Calculated properties

supported Fe_6 cluster on a single layer of WS2, unreacted with the surface / HSE06+D3(BJ)//r²SCAN+rVV10 (remark: the same calculation in r2SCAN+rVV10 missed its lab check; the flat form isn't level) / heaped or upright minus flat-lying energy difference -0.92 eV
zinc-blende ZnSe in F-43m, In on Zn's site next to interstitial H, charge 0 / r²SCAN / average Bader charge of 3 Se atoms 2.7 Å from the defect center -0.81 e / average Bader charge of 3 Zn atoms 2.9 Å from the defect center 0.83 e / average Bader charge of 3 Se atoms 3.5 Å from the defect center -0.79 e / Bader atomic charge at a single Se site (distance to defect centre: 3.7 Å) -0.81 e / average Bader charge of 4 Zn atoms 4.4 Å from the defect center 0.80 e / average Bader charge of 2 Se atoms 4.7 Å from the defect center -0.80 e
IrAl in Pm-3m, #221, vacancy-mediated migration of copper, on Ir's site, paired with a vacancy of Ir / r²SCAN (remark: this method missed its lab check; the ideal crystal is unstable in this method; may not be converged with the cell's size; an upper bound) / Q at fixed vacancy concentration 4.88 eV
amorphous Al2O3 with a surface OH density of 7.2 nm⁻², band of the bend of OH bonded to three Al (the lower in wavenumber of 2 such; one mode per cell) at the reacting site before the step O-H* + HfCl4 → O-HfCl3* + HCl, 1.1 nm² cell / rev-vdW-DF2 (remark: not checked against measurements; one small patch, and a learned potential made the glass; other bonds also changed, which the equation doesn't show) / out-of-plane IR intensity per cell 16 km/mol